Computed values

compound  symmetry  system  method  remark  result
alpha-Si3N4  P31c  S on N's site, on the 6c site with 3 Si neighbours at a mean 1.73 Å  HSE  this method missed its lab check  maximum stable charge state, q_max 1 e; lowest thermodynamically stable charge state -3 e
monoclinic zirconia  -  Ag_i  r²SCAN with HSE06 band edges  a further charge may be stable; a lower state may be missing  maximum stable charge state, q_max 3 e; lowest thermodynamically stable charge state -1 e
α-tin monoxide  No. 129  Au_Sn  HSE  this method missed its lab check  maximum stable charge state, q_max 0.00 e; lowest thermodynamically stable charge state -1 e
GaAl7N8  No. 8  La_Al, ordered alloy, Wyckoff position 2a, coordinated by 4 N at an average distance of 1.90 Å  DD-RSH-CAM  -  maximum stable charge state, q_max 2 e; lowest thermodynamically stable charge state 0.00 e
HfZrO4  P-1  C on O's site, an ordered alloy, on the 2i site with 1 Hf + 2 Zr + 1 O neighbours at a mean 2.20 Å  HSE  -  maximum stable charge state, q_max 6 e; lowest thermodynamically stable charge state -2 e
cubic boron nitride  -  As_B  r²SCAN with HSE06 band edges  a further charge may be stable  maximum stable charge state, q_max 2 e; lowest thermodynamically stable charge state 0.00 e
antimonselite (antimony selenide)  -  Si_Sb, 4c site, 5-fold coordinated by selenium, average site–Se distance 2.84 Å  DD-RSH-CAM  a lower state may be missing; this method missed its lab check  maximum stable charge state, q_max 1 e
HfSiO4 (hafnium silicate)  No. 141  Nb_Hf  r²SCAN with HSE06 band edges  this method missed its lab check  maximum stable charge state, q_max 1 e; lowest thermodynamically stable charge state -1 e
MgO (magnesium oxide)  -  S_O  HSE  a charge may not be stable; a further charge may be stable  maximum stable charge state, q_max 3 e
Pb2ZrTiO6 (PZT 50/50)  No. 160  Si_Pb, lattice site of multiplicity 3 and Wyckoff letter a, bonded to 9 O, bond lengths averaging 2.77 Å  r²SCAN with HSE06 band edges  -  maximum stable charge state, q_max 2 e; lowest thermodynamically stable charge state 0.00 e
3R-molybdenum disulfide  -  H_i  r²SCAN+rVV10 with HSE06 band edges  a lower state may be missing; not checked against measurements  maximum stable charge state, q_max 1 e; lowest thermodynamically stable charge state -1 e
rhombohedral LaAlO3  R-3c  Sn on Al's site  r²SCAN with HSE06 band edges  a further charge may be stable; this method missed its lab check  maximum stable charge state, q_max 1 e; lowest thermodynamically stable charge state 0.00 e
tungstenite (tungsten disulfide)  No. 194  Ge_W  r²SCAN+rVV10 with HSE06 band edges  -  maximum stable charge state, q_max 0.00 e; lowest thermodynamically stable charge state -2 e
Cl-for-S substitution in suspended single-layer GeS with puckered (phosphorene-like) structure  -  -  dielectric-dependent range-separated hybrid r²SCAN  -  highest thermodynamically stable charge state 1 e; minimum stable charge state -1 e
Cu2O (cuprous oxide)  No. 224  Si_Cu  HSE  a further charge may be stable; a charge may not be stable  maximum stable charge state, q_max 2 e
2H-tungsten diselenide  -  Zr_W  r²SCAN+rVV10 with HSE06 band edges  a lower state may be missing  maximum stable charge state, q_max 0.00 e